* HfO2 [Pca21], La on Hf's site, charge 0, spin 1/2, about C1 symmetry, nucleus: O with 3 Hf at 2.04 to 2.14 Å, 4.55 Å from the atom with the most spin: r²SCAN on HSE06 geometries (remark: a lower, rearranged state exists; the electron may be partly the host's own; in a test radical the isotropic part was over 25% off the all-electron value) ¹⁷O isotropic hyperfine coupling constant -4.13 MHz, anisotropic ¹⁷O hyperfine coupling constant b (A∥ = a + 2b) -4.60 MHz
* alpha-Al2O3 [R-3c, #167], interstitial cobalt, charge 0, spin 1/2, about C1 symmetry, nucleus: O with 4 Al at 1.89 to 2.00 Å, 2.37 Å from the atom with the most spin: DD-PBE0 on HSE06 geometries (remark: this charge is never the stable one) ¹⁷O isotropic hyperfine coupling constant -25.3 MHz, anisotropic ¹⁷O hyperfine coupling constant b (A∥ = a + 2b) -4.14 MHz, ¹⁷O quadrupole coupling constant 1.72 MHz, net spin within the atom's Voronoi cell 0.022 electrons
* Hf1 O4 Zr1 [Pc, #7], nitrogen–nitrogen defect pair (N_O–N_O), polar orthorhombic phase, Hf and Zr in alternate (001) planes, charge +1, spin 1/2, on the O site with 1 Hf and 2 Zr at a mean 2.11 Å and the O site with 1 Hf and 2 Zr at a mean 2.11 Å, about C1 symmetry, nucleus: O with 2 Hf at 2.13 to 2.25 Å and 2 Zr at 2.13 to 2.26 Å, 3.13 Å from the atom with the most spin: HSE ¹⁷O isotropic hyperfine coupling constant -4.04 MHz, anisotropic ¹⁷O hyperfine coupling constant b (A∥ = a + 2b) -1.61 MHz, ¹⁷O quadrupole coupling constant -0.87 MHz, quadrupole asymmetry parameter 0.35, net spin within the atom's Voronoi cell 0.006 electrons, net p-electron spin within the atom's projector augmented-wave sphere 0.005 electrons
* monoclinic ZrO2 [P21/c, #14], hafnium–carbon defect pair (Hf_Zr–C_O), charge +3, spin 1/2, on the O site with 3 Zr at a mean 2.09 Å, about C1 symmetry, nucleus: O with 1 C at 1.38 Å and 2 Zr at 2.21 to 2.22 Å, 1.38 Å from the atom with the most spin: r²SCAN on HSE06 geometries (remark: in a test radical the isotropic part was over 25% off the all-electron value) ¹⁷O isotropic hyperfine coupling constant -19.9 MHz, anisotropic ¹⁷O hyperfine coupling constant b (A∥ = a + 2b) -17.6 MHz